First-principles data

compound & symmetry & case & functional & remark & result \\
\hline
ScTiAu$_{2}$ intermetallic & P4/mmm, tetragonal & - & PET-OMat-S (machine-learned potential) & - & enthalpy of formation -0.57 eV atom⁻¹ \\
trigonal silver fulminate (AgNCO) & R-3 & at 4 GPa & r2SCAN & doubtful: two programs disagree under PBEsol & largest N–ligand distance in the first coordination shell 1.234 angstrom \\
strontium barium copper arsenide (SrBaCu$_{2}$As$_{2}$) & P-3m1, trigonal & - & HSE06 & - & cell volume per atom 23.9 A^3/atom \\
HfSnS$_{3}$Te & P3m1, trigonal & - & vdW-DF2 & - & cell volume per atom 28.1 A^3/atom \\
rubidium lithium chloride (RbLiCl$_{2}$) & P4/nmm, tetragonal & - & PET-OMat-S (machine-learned potential) & without LO-TO splitting & highest optical phonon frequency at Γ 372 cm⁻¹ \\
PdAu$_{2}$Ga intermetallic & Fmmm, orthorhombic & - & PBEsol & - & calculated band gap E$_{g}$ 0.00 eV \\
MnFeGa2 & Fm-3m & - & PET-OMat-S (machine-learned potential) & - & single-crystal elastic constant C11 62.91 GPa; single-crystal elastic constant C12 102.5 GPa; single-crystal elastic constant C44 68.29 GPa \\
Sr$_{2}$TeCl$_{2}$ & P-3m1, trigonal & - & r2SCAN+rVV10 & - & cell volume per atom 31.6 A^3/atom \\
aluminum gallium nitride (AlGa$_{2}$N$_{3}$) & Imm2, orthorhombic & - & PBEsol on HSE06 bands with spin–orbit coupling & - & mean mobility of electrons over crystal directions at room temperature 1229 cm2/V·s; directionally averaged hole mobility at room temperature 69.26 cm2/V·s \\
Gd3CuO6 & P-1 & - & M06-2X & - & magnetization M 2.10 μ_B/atom \\
Hg$_{3}$ZnSeSTe$_{2}$ & Amm2, orthorhombic & - & PET-MAD-S 1.6+D3(BJ) (machine-learned potential) & - & enthalpy of formation -0.32 eV atom⁻¹ \\
LaAg$_{2}$Au$_{2}$ intermetallic & Immm, orthorhombic & - & PBEsol & - & v$_{t}$ (polycrystal) 1.189 km/s; elastic-constant Debye temperature T$_{D}$ 145.9 K \\